UCuAs2 [P4/nmm] by DFT-LDA → density of states within about 0.2 eV of the Fermi energy 1.794 states/eV per atom, spin polarization P close to the Fermi level 80.49 %, maximum local spin moment 1.785 μ_B